We ran HISS on the (11-20) RbSbTe2 surface (R3m) (6.7 Å slab) and found that its ionization energy is 4.6 eV.
We ran revTPSS on the (001) surface of Ba2HfO4 (I4/mmm) (20.0 Å film) and found that its ionization energy is 3.7 eV.
We ran PBEsol on the (100) Al3As2P surface (I-4m2) (7.9 Å slab) and found that its ionization energy is 5.5 eV.
We ran r2SCAN on the (100) surface of CaAl2Se4 (I422) (14.9 Å film) and found that its ionization energy is 6.4 eV.
We ran LDA on a free-standing 2D crystal of GeInSbTe4 (R3m) (1 ML) (remark: doubtful) and found that its ionization energy is 4.9 eV.
When the (001) surface of Sc2MoO6 (P42/mnm) (13.9 Å film) is calculated with r2SCAN, the ionization energy is 4.6 eV.
We ran r2SCAN on the (111) Ba2H6Os surface (Fm-3m) (9.2 Å slab) and found that its ionization energy is 2.6 eV.
We ran WC on the (100) ordered In0.8Ga0.2As surface (I-4) (9.5 Å slab) and found that its ionization energy is 4.5 eV.